Task: estimate the DFT-HSE06 result for NaCuS [Cmcm].
Answer: theoretical band-gap energy 2.68 eV

Task: estimate the DFT-r2SCAN result for LiPtAl2 [Fm-3m].
Answer: theoretical band-gap energy 0.00 eV